Simulation summary

We ran DFT-PBEsol on orthorhombic Al1 Ga1 O2 Sc6 in Fmmm (-1.5% uniaxial deformation along [010]) and found that its density of states within about 0.2 eV of the Fermi energy is 0.566 states/eV per atom, its ΔE vs. the undeformed cell is 2.384 meV/atom and its tension-positive uniaxial stress is -3.165 GPa.

We ran PET-OMat-S (machine-learned potential) on monoclinic Cd1 Ge1 K2 S1 Se3 in P2 and found that its shear sound speed (polycrystalline) is 1.609 km/s and its elastic-constant Debye temperature T$_{D}$ is 175.1 K.

We ran DFT-PBEsol on orthorhombic Co1 Ir4 Y1 in Cmmm (at 2.5 gigapascals) and found that its atomic volume is 16 Å^3/atom.

When hexagonal aluminum diboride in P6/mmm (+2% uniaxial deformation along [1$\bar{1}$00]) is calculated with DFT (LDA), the calculated bandgap energy is 0.0 eV.

We ran MS-B86bl on cubic Pu1 Rh3 in Pm$\bar{3}$m ((110) biaxial strain, ε$_{∥}$ = +3%, ε$_{⊥}$ = 0) and found that its density of states within about 0.2 eV of the Fermi energy is 4.692 states/eV per atom, its mean Fermi speed is 0.927 10⁵ m/s, its ΔE vs. the undeformed cell is 43.36 meV/atom and its average in-plane stress (tensile positive) is 13.39 GPa.

When ZrNiAs in Cmcm (+1.6% biaxial strain in the (001) plane) is calculated with rev-vdW-DF2, the density of states within about 0.2 eV of the Fermi energy is 0.900 states/eV per atom, the ΔE vs. the undeformed cell is 4.551 meV/atom and the average in-plane stress (tensile positive) is 2.274 GPa.

We ran DFT-PBEsol on tetragonal Al5 Ir3 Pt2 in P4/mmm and found that its atomic volume is 14 Å^3/atom.

We ran DFT-r2SCAN on β-magnesium silicide and found that its calculated lowest direct band-gap energy E$_{dir}$ is 2.493 eV. Experimentally, it has a smallest direct gap of 2.17 eV.

We ran SevenNet-l3i5 (machine-learned potential) on rhombohedral Au2 Pd1 Sn4 in R$\bar{3}$m and found that its atomic volume is 24 Å^3/atom.

We ran B1WC on rhombohedral Ca1 F6 Re1 in R$\bar{3}$ (-2.4% uniaxial deformation along [0001]) and found that its maximum local spin moment is 2.597 μB and its optical transition energy (median) is 12.98 eV.

When Ag2AuGa4 in C2/m is calculated with DFT-r2SCAN, the atomic volume is 18 Å^3/atom.

When trigonal Bi1 Cl6 Cs1 Ge1 in P312 (using the CsGeBiBr$_{6}$ cell parameters) is calculated with DFT-PBEsol, the incompressibility is 6 GPa.

We ran rMS-RPBEl on zinc-blende SiGe in F$\bar{4}$3m and found that its configurational energy (P4322 ordering taken as zero) is 13.01 meV/atom.

When tetragonal Hf4 Ni1 P1 in P4/mcc is calculated with SevenNet-0 (machine-learned potential), the atomic volume is 18 Å^3/atom.

We ran DFT-HSE06 on tetragonal Ag6 Ge1 O8 S1 in I4$_{1}$/amd (+1% (001) biaxial strain) and found that its calculated lowest direct band-gap energy E$_{dir}$ is 0.764 eV.

When orthorhombic Ca4 N2 Se1 in Cmcm (at 20 gigapascals) is calculated with r2SCAN50, the calculated lowest direct band-gap energy E$_{dir}$ is 4.672 eV.

We ran DFT-HSE06 on orthorhombic B1 Ba1 F5 in Pmn2$_{1}$ (+1% (001) biaxial strain) and found that its a-axis lattice constant is 5.057 angstrom, its lattice parameter b is 8.677 angstrom, its c is 4.485 angstrom, its mass density is 4.103 g/cc, its mean nearest-neighbor separation is 1.767 angstrom and its shortest bond length from B to its first coordination sphere is 1.376 angstrom.

We ran DFT-HSE06 on Gd3Cd7 in Cmmm and found that its ΔE$_{f}$ is -0.3 eV/atom.

We ran DFT-HSE06 on monoclinic Nb1 O4 Tl1 in P2/c (using the InNbO$_{4}$ cell parameters) and found that its calculated bandgap energy is 3.9 eV.

When trigonal C7 Ge8 Si1 in P3m1 (at 0.5 gigapascals) is calculated with r2SCAN+rVV10, the a-axis lattice constant is 2.916 angstrom, the c is 29.35 angstrom, the mass density is 5.324 g/cc, the mean nearest-neighbor separation is 1.890 angstrom, the shortest bond length from Si to its first coordination sphere is 1.831 angstrom and the distance from Si to its farthest first-shell neighbor is 1.831 angstrom.

When orthorhombic Cu2 Mo1 Rh2 W1 in Imm2 is calculated with PET-OMat-S (machine-learned potential) (remark: without LO-TO splitting), the highest-frequency Γ mode without LO–TO splitting is 401 cm-1.

We ran DFT-HSE06 on tetragonal Ga7 N2 P5 in I$\bar{4}$m2 (+0.75% uniaxial deformation along [001]) and found that its calculated bandgap energy is 1.2 eV.

When orthorhombic Cu1 Pd2 Rh2 in Cmcm is calculated with DFT-HSE06, the ΔE$_{f}$ is 0.1 eV/atom.

We ran DFT-HSE06 on rhombohedral Cr1 N2 W1 in R3m (uud state) and found that its calculated bandgap energy is 0.0 eV.

When Zr6GaP2 in P-62m (-1.5% biaxial strain in the (0001) plane) is calculated with DFT-HSE06, the atomic volume is 19 Å^3/atom.

When rhombohedral B1 Cd1 Cl2 Cs1 O3 Zn1 in R3 (at 1.5 gigapascals) is calculated with DFT-HSE06, the calculated lowest direct band-gap energy E$_{dir}$ is 5.439 eV.

When Fe6Ga2N in P4/mmm is calculated with PBEsol+SOC, the magnetization M is 1.0 μB/atom.

When C3H6S in P21/c is calculated with r2SCAN+D3(BJ), the mass density is 1.243 g/cc, the mean nearest-neighbor separation is 1.147 angstrom, the a-axis lattice constant is 10.02 angstrom, the lattice parameter b is 4.054 angstrom, the c is 10.03 angstrom and the lattice angle β of the conventional cell is 103.4 °.

When Cu4ZrS4 in I-42m is calculated with DFT-PBEsol, the ΔE$_{f}$ is -0.6 eV/atom.

When orthorhombic As4 Mo1 Nb2 Ta1 in Pmm2 is calculated with SCAN (remark: doubtful: the average over energy may be far from the value at the Fermi level itself, and can even change the other way), the density of states within about 0.2 eV of the Fermi energy is 0.350 states/eV per atom.

We ran DFT-PBEsol on rhombohedral In3 Mg2 Mn1 S8 in R$\bar{3}$m and found that its ΔE$_{f}$ is -0.8 eV/atom.

We ran LAK on monoclinic Al1 Ge1 Li1 O6 Si1 in P2 (+0.5% (010) biaxial strain) and found that its atomic volume is 14 Å^3/atom.